First-principles data

Compound	System	Theory	Remark	Result
scandium and phosphorus co-doped Hf0.5Zr0.5O2, monoclinic P21/c polymorph, 9.38% and 9.38% of cation sites respectively	relaxed lattice parameters and positions (zero stress), one Hf13Zr13Sc3P3O64 SQS, no configurational averaging	HSE06 hybrid DFT	-	direction-averaged clamped-strain static permittivity 18.2; lowest principal static κ at fixed strain 14.8; intermediate principal value of the clamped static dielectric tensor 16.5; largest eigenvalue of the static dielectric tensor at fixed strain 23.3
tetragonal (P42/nmc) Hf0.5Zr0.5O2 co-doped with 6.25 at.% Ge and 6.25 at.% Ce (cation basis)	relaxed lattice parameters and positions (zero stress), one Hf14Zr14Ge2Ce2O64 SQS, no configurational averaging	DFT-LDA	the same calculation in r2SCAN+rVV10 missed its lab check; functionals disagree widely	direction-averaged clamped-strain static permittivity 31.7; lowest principal static κ at fixed strain 28.4; intermediate principal value of the clamped static dielectric tensor 30.3; largest eigenvalue of the static dielectric tensor at fixed strain 36.4
P21/c HfO2 co-doped with 6.25% Al and 6.25% Gd on the cation sublattice, charge-compensated by vacancies on 3.12% of O sites	relaxed lattice parameters and positions (zero stress), one Hf28Al2Gd2O62 SQS, no configurational averaging	HSE06 hybrid DFT	-	direction-averaged clamped-strain static permittivity 17.2; lowest principal static κ at fixed strain 15.4; intermediate principal value of the clamped static dielectric tensor 17.2; largest eigenvalue of the static dielectric tensor at fixed strain 19.1
TiO2 in the rutile structure with 2 W in place of Ti and 1 vacant Ti site for every 16 formula units	lowest-energy arrangement found, fully relaxed cell, space group Fmm2, ideal rutile cell axes a ≤ b, monodomain at 0 K, strain held fixed	DFT (PBEsol)	the same calculation in r2SCAN+rVV10 missed its lab check; a very soft mode makes the permittivity uncertain along one axis; functionals disagree on whether it's polar; the cell is polar, so this may be a frozen ferroelectric's response; undoped rutile TiO2 comes out much too soft	average static dielectric constant 390; ε_s along a 301; static dielectric constant along b 301; static permittivity ε_c 570